DFT results

With r²SCAN+rVV10, we obtain for the short-circuited TiN(111)/Pca2_1-ZrO2(001)/TiN(111) heterostructure with each electrode terminated by its Ti plane (8 cation planes thick, rock-salt TiN strained to fit the film, abrupt single-domain model, polarization counted from cubic fluorite, with 1 O added for each outermost cation at its top interface, polarized away from the top interface, at the interface that the polarization points away from) (remark: not checked against measurements) a d(outermost film cations–first electrode plane) of 2.90 angstrom, an out-of-plane buckling of the electrode's atomic layer adjacent to the film of 0.21 angstrom, a Bader charge summed over the near half of the electrode, per interface area of 11.44 e/nm², a Bader atomic charge averaged over the film's outermost O atoms of -1.31 e and a maximum height of the film's O atoms above its outermost cation plane of 1.84 angstrom. With PBEsol, we obtain for randomly placed Ru atoms on Mo sites in Mo (Im-3m) (3.0 per 100 lattice sites) a typical Ru–Ru NN distance of 5.28 angstrom, a typical dNN(Ru→Mo) of 2.71 angstrom and a typical Mo–Mo NN distance of 2.69 angstrom. With ωB97M-V//ωB97X-D3(BJ), we obtain for gas-phase ligand exchange between ZrCl4 and BBr3 to form ZrBrCl3 and BBr2Cl (remark: not checked against measurements) a TS enthalpy at 298 K relative to separated reactants (singlet pathway, step 1 of 2) of 7.3 kJ/mol. Calculations on the first transition state in the aqueous cleavage of the Si-N bond of Si(OH)3-NHSiH3 (a cluster model of silicon nitride) by water (2 further explicit waters, in pure water, associative path; at this point: Si-O forms and 2 H transfers) with ωB97M-V/SMD//B3LYP-D4 yield a Si–N(leaving group) Wiberg bond index of 0.43, a central Si atomic charge (IAO) of 1.84 e, an intrinsic atomic orbital (IAO) charge of the departing nitrogen of -0.93 e and a Si-O Wiberg bond order (forming bond) of 0.40. With r2SCAN, we obtain for vacancy-mediated migration of Sb in ruthenium aluminide (Pm-3m) (substituting for Al, as a complex with a vacant Al site) (remark: this method missed its lab check; a structure wasn't relaxed in its final electronic state; the vacancy wasn't relaxed in its final electronic state) an extrinsic diffusion activation energy (fixed vacancy concentration) of 3.33 eV. With HSE06 on r²SCAN geometries, we obtain for a Ga atom (bonded to 4 O; 2.52 Å from the defect) at interstitial H (charge -1; as H on metal; nearest metals In at 1.8 Å, Ga at 2.2 Å, Ga at 2.5 Å, Ga at 2.7 Å and In at 2.8 Å) in amorphous In-Ga-Zn oxide (In:Ga:Zn = 1:4:1) (remark: such values missed their lab check; a learned potential made the glass; usually not the lowest form at this charge; includes a lasting rearrangement of the glass) a quadrupole interaction constant C_Q of the ⁷¹Ga nucleus of 18.1 MHz. Calculations on adsorbed SiH2CH3 on Me-amd-precovered (1.9 nm⁻²) Ni/Si-terminated NiSi(111) (1.54 nm² cell, Me-amd: N,N'-dimethylacetamidinate) with r²SCAN+rVV10//rev-vdW-DF2 (remark: the same calculation in rev-vdW-DF2 missed its lab check on clean surfaces; the layer rearranges into a higher form than its reference, and a lower one may exist; the search may have missed a lower arrangement of the layer; the clean surface's cell may differ in width) yield an adsorption energy difference from the bare surface (positive if weaker) of 0.31 eV. Calculations on an H atom (of a hydroxyl; nearest O at 0.997 and 1.61 Å; its O has Zn at 1.98 Å (which has 4 O), Zn at 2.05 Å (4 O), Zn at 2.08 Å (4 O)) at interstitial H (charge +1; as a hydroxyl; nearest metals Zn at 2.4 Å, Zn at 2.4 Å, Zn at 2.5 Å, Ga at 2.6 Å and Zn at 2.6 Å) in amorphous In-Ga-Zn oxide (In:Ga:Zn = 1:3:6) with r2SCAN (remark: such values missed their lab check, which had only other elements; a learned potential made the glass) yield a ²H quadrupole coupling constant C_Q of 0.193 MHz and an EFG asymmetry parameter η of 0.02. With r²SCAN+rVV10, we obtain for an N atom (bonded to 2 H and C, and to Si of the surface; donating an H bond to N) of intact adsorbed aniline on a-Si3N4 terminated by F (4.3 nm⁻²) and NH (4.3 nm⁻²) (0.86 nm⁻² coverage) (remark: one small patch, and a learned potential made the glass; the surface is metastable, as it has a lower form) a N–H bond length of 1.02 angstrom, a N–C bond length of 1.44 angstrom, a bond length between adsorbate N and surface Si of 2.12 angstrom, a H···A contact length of the donated hydrogen bond (A = N) of 2.04 angstrom and a height z (z = 0 at the top heavy atom of the adsorbate-free surface) of 0.2 angstrom. With r2SCAN, we obtain for a Ga atom (bonded to 4 O; 1.38 Å from the defect) at an O vacancy (charge +2; the missing O was bonded to 3 Ga; nearest metals Ga at 1.4 Å, Ga at 2.2 Å, Ga at 2.4 Å, Ga at 3.4 Å and Ga at 3.5 Å) in a-In-Ga-O (cation ratio In:Ga = 1:5) (remark: not checked against measurements; a learned potential made the glass; the structure isn't a minimum in HSE06; includes a lasting rearrangement of the glass; without the cell's charged background, about 0.2 eV higher per unit of positive charge; with the core hole its sign may differ) an initial-state ΔBE(Ga 1s) vs. the Ga mean in the defect-free film of 0.26 eV and a Ga 1s BE shift (initial state only, same atom, defective minus pristine) of 0.09 eV. With r²SCAN ΔSCF, we obtain for Sr on the Zr site neighboring Al on the Zr site (Sr(Zr)–Al(Zr)) in monoclinic zirconia (charge -3, atom: Sr with 7 O at 2.30 to 2.57 Å, part of the defect) (remark: such values missed their lab check, which had only other elements) a Sr 3d core-level binding energy shift relative to substitutional Sr on the Zr site in charge state -2 of 0.22 eV, a Sr 3d initial-state CLS vs. Sr_Zr (q = -2) of 0.19 eV and a Sr 3d XPS shift due to final-state effects (referenced to strontium substituting for zirconium in the -2 charge state) of 0.03 eV. Calculations on an O atom (bonded to 4 Zn; 3.73 Å from the defect) at interstitial H (charge +1; as a hydroxyl; nearest metals Zn at 2.3 Å, Zn at 2.5 Å, In at 2.8 Å, In at 2.8 Å and In at 3.0 Å) in a-In-Zn-O (cation ratio In:Zn = 1:3) with r2SCAN (remark: not checked against measurements; a learned potential made the glass; includes a lasting rearrangement of the glass; without the cell's charged background, about 0.2 eV higher per unit of positive charge; with the core hole its sign may differ) yield an initial-state ΔBE(O 1s) vs. the O mean in the defect-free film of 0.05 eV and an O 1s BE shift (initial state only, same atom, defective minus pristine) of -0.06 eV. With ωB97X-D3(BJ), we obtain for the transition state for the gas-phase protolysis reaction SiH2Cl2 + H2 → SiH3Cl + HCl (along the singlet reaction coordinate) an absolute value of the imaginary frequency of 819 cm-1, a length of the additional Si-H bond between the two reactants of 1.78 angstrom, a Mayer bond index of the additional Si–H bond joining the two reactants of 0.22 and a Hirshfeld charge of the first reactant fragment of -0.12 e. Calculations on an excess helium atom in a-Ti35Si22N43 (in one cell, at the most stable site, with nearby atoms N 2.35, Ti 2.42, N 2.45, N 2.46, Si 2.57, N 2.61, Ti 3.02, Ti 3.07 Å away) with r2SCAN (remark: a most stable site has a host atom moved to another place, and a lower one may have been missed; a learned potential made the glass) yield a ν_min of the three He modes (host fixed) of 173 cm-1, a He local vibrational mode (LVM) frequency (middle of three, fixed host) of 294 cm-1 and a He vibrational frequency (frozen host, highest of three modes) of 527 cm-1. Calculations on F_Se in free-standing monolayer 2H-WSe2 under 2% biaxial tensile strain with r²SCAN+rVV10 (remark: a lower bound, as the guest's own compounds aren't counted; not checked against measurements) yield an E_form of the neutral defect, W-rich, F reference: F2 gas of -1.20 eV and an E_form of the neutral defect, Se-rich, F reference: F2 gas of -0.41 eV. With r²SCAN+rVV10, we obtain for the reaction Zn(C2H5)2(g) + NH2* → NH(ZnC2H5)* + C2H6(g) (exchange with a surface group; the two bonds swap partners) at a surface Ga atom on otherwise clean GaN(10-10) (a neighbouring N bears H, 1.32 nm² cell) (remark: not checked against measurements; a barrierless path may exist; a higher saddle may lie on the way; the saddle covers only a later part of the step; the saddle covers only part of the step) a reverse activation energy from the adsorbed products of 0.43 eV. With HSE06, we obtain for an O vacancy close to the o-HfO2(100)/a-SiO2 heterointerface (interface 1 + 0.3 Å into o-HfO2, 2 hafnium + 1 silicon neighbours) (remark: one site in one model; includes a wider rearrangement of the stack; this method missed its lab check) an effective U for charge state +1 of -1.82 eV and an effective U for charge state 0 of 2.18 eV. Calculations on Sb on La's site in hexagonal La2O3 (P-3m1) (net spin 0 μB at charge 0 and 1 μB at charge -1) with HSE06 (remark: one charge is never the lowest (negative U); the host also self-traps holes; such energies were too low in their lab check) yield a vertical emission energy for radiative hole capture at charge state -1 of 2.53 eV. Calculations on H in an interstitial position neighboring Ti on the Mg site (H(i)–Ti(Mg)) in rock-salt magnesium oxide (charge +1, C3v symmetry, local vibrational mode: the highest of 2, mainly a stretch of Ti-H) with PBEsol at r²SCAN's lattice yield a harm. freq. of 2060 cm-1. Calculations on an O atom (bonded to 3 Ga at 1.85 to 1.97 Å) in a-Ga-Zn-O (cation ratio Ga:Zn = 5:1) (undefected host, quenched structure no. 3) with LAK on r²SCAN geometries (remark: such values missed their lab check; a learned potential made the glass) yield a nuclear quadrupole coupling constant C_Q of ¹⁷O of 3.22 MHz. Calculations on C on the B site neighboring Be on the B site (C(B)–Be(B)) in boron nitride (F-43m) (charge state 0, Cs symmetry) with PBEsol at r²SCAN's lattice yield a mean separation of the defect's carbon atom from 4 neighbouring nitrogen atoms of 1.501 angstrom and a mean separation of the defect's beryllium atom from 4 neighbouring nitrogen atoms of 1.651 angstrom. With HSE06-D3//r²SCAN+rVV10, we obtain for Si(OEt)4 adsorbed on Si(111), with one Cl on each top Si atom (undissociated, 0.87 molecules/nm²) (remark: not checked against measurements) a ΔE_ads (negative means binding) of -0.67 eV. With r²SCAN on HSE06 geometries, we obtain for N on the O site neighboring Cl on the O site (N(O)–Cl(O)) in sapphire (alumina) (charge +1, spin 1/2, about C1 symmetry, nucleus: O with 4 Al at 1.87 to 1.97 Å, 2.81 Å from the atom with the most spin) (remark: in a test radical the isotropic part was over 25% off the all-electron value) a ¹⁷O isotropic hyperfine coupling constant of -4.98 MHz and a ¹⁷O dipolar hyperfine coupling T (A∥ = a_iso + 2T) of -3.06 MHz. Calculations on an In atom (bonded to 5 O; 3.63 Å from the defect) at an O vacancy holding one H (charge +1; as H on metal; the missing O was bonded to 4 In; nearest metals In at 2.1 Å, In at 2.3 Å, In at 2.5 Å, In at 2.6 Å and Ga at 3.3 Å) in amorphous multicomponent oxide with In, Ga and Zn cations in a mole ratio of 4:1:1 with LAK on r²SCAN geometries (remark: such values missed their lab check, which had only other elements; a learned potential made the glass; the sign means little, as η is near 1) yield a ¹¹⁵In NQCC (C_Q) of 200 MHz.